Calculations on a Zn atom (bonded to 4 O at 1.86 to 2.08 Å) in a-InGaZnO4 obtained at a quenching rate of 3 K ps⁻¹ (no defects, quench #3) with LAK on r²SCAN geometries (remark: such values missed their lab check; a learned potential made the glass; the sign means little, as η is near 1) yield a ⁶⁷Zn C_Q of 32.1 MHz.